Calculated properties

Formula; System; Theory; Remark; Binding energy of the occupied level numbered 14 from the HOMO, degenerate sets counted once [eV]; Binding energy of the occupied level numbered 15 from the HOMO, degenerate sets counted once [eV]; Binding energy of the occupied level numbered 16 from the HOMO, degenerate sets counted once [eV]; Binding energy of the occupied level numbered 17 from the HOMO, degenerate sets counted once [eV]; Binding energy of the occupied level numbered 18 from the HOMO, degenerate sets counted once [eV]
gaseous AlMe2(NEt2); name: (diethylamido)dimethylaluminium; G0W0@ωB97X-D3(BJ)//ωB97X-D3(BJ); not checked against measurements; 20.6; 21.8; 22.7; 24.1; 27.2
gaseous Si(iPr)F3; name: trifluoro(isopropyl)silane; G0W0@ωB97X-D3(BJ)//ωB97X-D3(BJ); not checked against measurements; 20.6; 23.0; 25.6; 37.6; 38.4